Co4 Ni1 Pd1(11-20) surface in P-6m2, no. 187, d<sub>slab</sub> = 5.1 Å / HSE06 / net magnetic moment μ: 1.6 μB per atom
BaPdGe3, (100) film, about 9 Å thick, with Ni for the outermost Pd / HSEsol / vacuum work function: 3.8 eV